HISS predicts that an O vacancy near the interface of amorphous Al2O3 on amorphous InGa3Zn2O8 (4.0 Å into the amorphous Al2O3 from interface 2, at a site bonded to 3 Al) (remark: one site in one model; shallow levels aren't counted; the defect moves or rebonds away from this site; a lower structure may be missing) has an only stable charge state within the gap of amorphous InGa₃Zn₂O₈ of 2 e.
HISS gives V_O near the a-HfO₂/a-InGa₃Zn₂O₈ interface (2.0 Å from interface 2 in a-HfO₂, coordinated by 3 Hf) (remark: one site in one model; shallow levels aren't counted; a lower structure may be missing) an only stable charge state within the gap of amorphous InGa₃Zn₂O₈ of 2 e.